Computed values

Task: estimate the r2SCAN+SOC result for the (101̄0) face of CaMgAu₂ (space group R3̄m) (9.4 Å thick).
Answer: WF 3.3 eV